Computed values

Formula; Space group; Theory; Formation energy [eV per atom]
monoclinic scandium vanadium oxide (ScV3O9); C2/c, #15; r2SCAN+U; -2.65